* θ-Al2O3 (C2/m), Mg on Al's site, charge 0, spin 1/2, on the Al site with 6 O at a mean 1.93 Å, about C1 symmetry, nucleus: Al with 6 O at 1.87 to 1.96 Å, 1.96 Å from the atom with the most spin: PBEsol on HSE06 geometries (remark: HSE06, which gave the structure, may spread the hole too far; the isotropic part lacks core polarization) a_iso(²⁷Al) -10.2 MHz, ²⁷Al anisotropic hyperfine constant b (A∥ = a + 2b) 0.48 MHz
* wurtzite AlN, sulfur substituting for nitrogen neighboring the aluminum vacancy, charge 0, spin 1, about Cs symmetry, nucleus: Al with 4 N at 1.87 to 1.89 Å, 1.88 Å from the atom with the most spin, mean of 2 alike: r²SCAN on HSE06 geometries (remark: the isotropic part lacks core polarization) a_iso(²⁷Al) -14.6 MHz, ²⁷Al anisotropic hyperfine constant b (A∥ = a + 2b) 0.51 MHz